{"formula": "YAlN2", "sg": "P3m1", "xc": "GGA-PBEsol", "m_e* [m_0]": 0.25}